| compound | symmetry | system | functional | remark | ionization energy [eV] |
|---|---|---|---|---|---|
| NbSiC$_2$ | R3m, #160 | (11-20) facet, slab thickness = 6.4 Å | LDA | - | 4.42 |
| Sb4S3SeTe2 | Pm | sheet, 1 layer | LDA | doubtful | 5.35 |